Computed values

| Formula | Case | Theory | Remark | Length of the breaking C-C bond at the TS [Å] | abs(ν_imag) at the TS, rigid slab [cm^-1] | Bader charge on the adsorbate in the transition state (net) [e] | ΔE_ZPE‡ for the forward reaction [eV] |
|---|---|---|---|---|---|---|---|
| surface reaction CH3C(C)CHC(CH3)CO_ads → CH3C(C)CHCCH3_ads + CO_ads over Ru(0001) | - | rev-vdW-DF2 | - | 1.62 | 133 | -0.91 | -0.09 |
| the reaction C2H2* → 2 CH* on Ir(111) precovered with 16.5 Si per nm² | 1.03 nm² cell | rev-vdW-DF2 | the layer has a lower arrangement that the search missed; the surface itself rearranges; the layer is metastable | 2.49 | 422 | -2.87 | -0.09 |
| surface reaction CHCCHCHCHC_ads → CHCCH_ads + CHCHC_ads over Rh(211) | - | rev-vdW-DF2 | - | 1.95 | 530 | -0.88 | -0.10 |
| the reaction CH2C(O)CHCHCHCHCH* → CH2C(O)CHCHCH* + C2H2* on Mo(110) | - | rev-vdW-DF2 | - | 1.87 | 293 | -2.74 | -0.08 |